| formula | space group | case | theory | average electron effective mass [m_e] |
|---|---|---|---|---|
| ordered ZnGe0.5Si0.5N2 | Pc | -1% uniaxial strain along [001] | PBE | 0.25 |